A substitutional rhodium impurity at the hafnium site in monoclinic HfO2 (net spin 3 μB at charge +2 and 2 μB at charge +1) was studied in HSE06 (remark: the same atoms are lower as another defect; the spin is unsure; the host also self-traps holes; such energies were too low in their lab check), where its vertical hole photoionization energy of the defect in charge state +2 equals 1.49 eV.